Simulation summary

Crystal, Case, Theory, Remark, Result
"hydroxylated monoclinic ZrO2(-111), with 4.5 bridging OH per nm²", "reaction C4H9S* + H2O → BuSH + OH* at a full inhibitor layer of butanethiol (bound by BuSH + OH* → C4H9S* + H2O; 3.0 per nm²), 1.33 nm² cell", r2SCAN+rVV10, -, ZPE correction to E_TS (reference: separated reactants) -0.02 eV
Si₂N₂O in non-crystalline form, "reaction Si-O + H2 → Si-H + H-O of one molecule with one Si-O bond, at one 1.63 Å bond picked for a low transition state, with the attacked Si bonded to 3 O and 1 N, and the leaving O to 2 Si at an angle of 120° to the bond", r2SCAN+rVV10, a learned potential made the glass; the attacked bond doesn't fully break, ZPE(TS) − ZPE(free gas) − ZPE(empty glass) 0.11 eV; ZPE correction to the reaction energy (from the gas-phase molecule and pristine glass) 0.27 eV